Compound, Theory, Nearest surface W distance from adsorbate C [Å], Nearest surface W distance from adsorbate H [Å], Nearest surface W distance from adsorbate O [Å], r(C–C) within the adsorbate [Å], Length of the C–O bond in the adsorbed state [Å]
CH3CH(CH2)OH on W(110), rev-vdW-DF2, 2.34, 2.15, 2.21, 1.52, 1.48